Simulation summary

HSE06 on r²SCAN+rVV10 geometries predicts that layered hexagonal (held flat) GaN with Dy on 4.17% of the cation sites (stress-free, one quasi-random Ga46Dy2N48 cell) (remark: not checked against measurements; 4f levels left out) has a VBM position with the wurtzite VBM as zero, anion-aligned of 0.59 eV and an E_CBM − E_CBM(wurtzite), aligned at the anions of -0.04 eV.